| compound | symmetry | case | method | remark | result |
|---|---|---|---|---|---|
| gas-phase dissociation MnCpF → MnCp + F | - | - | CCSD(T)//ωB97X-D3(BJ) | not checked against measurements | bond cleavage energy at 0 K 5.47 eV |
| Si(110):H (one H per top Si atom) after 2.4 nm⁻² of the H is displaced by I | - | removal of one surface atom as SiI2(g), surface unit cell of 1.25 nm² | HSE06//r2SCAN+rVV10 | not checked against measurements; an upper bound | energy of removal at the most favourable site found, using surface ligands where any are needed 5.18 eV |
| crystalline BAs (F-43m) containing 6.25 Te_As impurities per hundred As sites (2.3×10²¹ cm⁻³) | - | neutral dopants in a periodic supercell, undoped r2SCAN lattice parameters, without SOC | LAK on r2SCAN geometries | the same calculation in HSE06 missed its lab check | theoretical host band gap change from the same number of free electrons alone (jellium countercharge, no dopant atoms) -0.019 eV; Drude effective mass of the pure host with as many conduction electrons on a homogeneous positive background 0.419 m0; bare plasma frequency ω$_p$ of the dopant-free host with equally many electrons in jellium 2.74 eV |
| Ag(111)-supported Mg2 cluster | - | lowest-lying isomer found, unreacted with the support | GGA-PBEsol | the same calculation in r2SCAN+rVV10 missed its lab check | energy gain per atom on clustering of isolated adatoms (positive if clustering is favourable) -0.03 eV; detachment energy of one atom to an isolated adatom -0.06 eV; per-atom energy with the bulk metal as zero 0.12 eV; E$_b$ = (E$_{slab}$ + n E$_{atom}$ − E$_{cluster}$/slab)/n 1.59 eV |
| intermetallic RuTi | Pm$\bar{3}$m | Na diffusing by the vacancy mechanism, substituting for Ti, as a complex with a vacant Ti site | r²SCAN | not checked against measurements; may not be converged with the cell's size | E$_b$(solute–vacancy), with E$_b$ > 0 for attraction -0.33 eV |
| OH adsorbate on a clean TaC(100) substrate | - | molecular adsorption, coverage 0.78 nm⁻² | rev-vdW-DF2 | the same calculation in r2SCAN+rVV10 missed its lab check | electronic adsorption energy ΔE$_{ads}$, exothermic negative -4.11 eV |
| gas-phase formation of HfClI$_3$ and HCl from HfCl$_2$I$_2$ and HI by protonolysis | - | - | transition-state theory with Eckart tunneling on ωB97M-V//ωB97X-D3(BJ) | this method missed its lab check on rates | log10(k$_∞$/cm³ molecule⁻¹ s⁻¹) at 100 °C -20.1; log10(k$_∞$/cm³ molecule⁻¹ s⁻¹) at 200 °C -18.6; log10(k$_∞$/cm³ molecule⁻¹ s⁻¹) at 300 °C -17.7; log10(k$_∞$/cm³ molecule⁻¹ s⁻¹) at 400 °C -17.0 |
| rutile stannic oxide | - | N–N defect pair (N$_{O}$–N$_{O}$), charge +2, spin 1, about C1 symmetry, nucleus: Sn with 4 O at 1.94 to 2.08 Å and 2 N at 2.12 to 2.41 Å, 2.12 Å from the atom with the most spin | PBEsol on HSE06 geometries | - | net unpaired spin inside the atomic Voronoi polyhedron 0.037 electrons |
| amorphous InGaZnO4 (cooled at 3 K/ps) | - | In atom (bonded to 6 O; to 5 O without the defect; 3.68 Å from the defect) at an O vacancy (charge +2; the missing O was bonded to 3 Ga; nearest metals Ga at 1.6 Å, Ga at 2.1 Å, Ga at 2.7 Å, Ga at 2.7 Å and In at 3.2 Å) | LAK on r2SCAN geometries | such values missed their lab check, which had only other elements; a learned potential made the glass; includes a lasting rearrangement of the glass | ¹¹⁵In NMR quadrupolar coupling parameter C_Q -190 MHz |
| AlSb | F-43m | Sb on Al's site at the Al core of the 90° Shockley partial, Burgers vector 1/6⟨112⟩, line along ⟨110⟩, glide plane (111), core structure: glide set, with the double-period reconstruction, one defect per 17.5 Å of line | r²SCAN | not checked against measurements | Fermi level above the bulk VBM at which the defect in the bulk changes between charge states +2 and +1 0.28 eV; Fermi level above the bulk VBM at which the defect in the bulk changes between charge states +1 and 0 0.71 eV |
| molybdenum phosphide | P$\bar{6}$m2 | Ga diffusing by the vacancy mechanism, substituting for P, as a complex with a vacant P site | RPBE on r2SCAN geometries | not checked against measurements; activation energies built on it missed their lab check | barrier to migration parallel to the (001) plane 1.81 eV; upper-bound activation energy for migration in three dimensions 4.31 eV; E$_{saddle}$,max (solute hops) − E$_{min}$ (solute–vacancy pair) 1.47 eV |
| H-covered diamond(110) | - | reaction NH2(g) + H* → NH3(g) (abstraction by a radical) at a surface C atom, 1.07 nm² cell | HSE06-D3(BJ)//r2SCAN+rVV10 with a CCSD(T) cluster correction | not checked against measurements | ΔE$_{ads}$ before reaction (negative if bound) -0.13 eV; ΔE$_{rxn}$ from the separated reactants to the separated products -0.48 eV; energy of reaction from isolated reactants to adsorbed products, before any product desorbs -0.69 eV; energy of desorption of the gaseous product 0.21 eV |